Computed values

At the r2SCAN meta-GGA level, a Zn atom (bonded to 4 O; 3.11 Å from the defect) at an O vacancy (charge +2; the missing O was bonded to 2 In, 1 Ga and 1 Zn; nearest metals Zn at 2.5 Å, In at 2.5 Å, Ga at 2.7 Å, In at 2.8 Å and Zn at 3.1 Å) in InGaZnO4 in the amorphous phase (remark: not checked against measurements; a learned potential made the glass; without the cell's charged background, about 0.2 eV higher per unit of positive charge; with the core hole its sign may differ) shows a Zn 1s BE shift (initial state only) vs. mean Zn BE of the defect-free film of -0.41 eV and a Zn 1s binding energy shift in the initial-state approximation, relative to the same atom without the defect of -0.19 eV.